DFT results

formula & case & functional & remark & outward kinetic energy left to the fragment of 1 Ru and 1 Cl once it has escaped (estimated after a recoil of 8.844 eV) [eV] & outward kinetic energy left to the fragment of 1 Ru and 1 Cl once it has escaped (estimated after a recoil of 9.33 eV) [eV] & outward kinetic energy left to the fragment of 1 Ru and 1 Cl once it has escaped (estimated after a recoil of 12.38 eV) [eV] \\
\hline
(0001) surface of ruthenium, initially bare, with 1.3 chlorine atoms added per square nanometer & recoil ejection of RuCl from the surface, kick along the outward normal to the group fragment of 1 Ru and 1 Cl as a whole with ligands that it shared with its neighbours, which has 9 Ru-Ru and 2 Cl-Ru bonds to the surface and whose Ru lies 1.95 Å below the highest atom, 0.76 nm² cell at 0 K & r2SCAN molecular dynamics & not checked against measurements & 0.02 & 0.30 & 3.48 \\